Simulation summary

crystal  symmetry  system  functional  average distance d_avg from Na to the 6 nearest atoms [Å]
NaLiSb2Se4  P21/m  2 + 2 superlattice  r2SCAN  2.993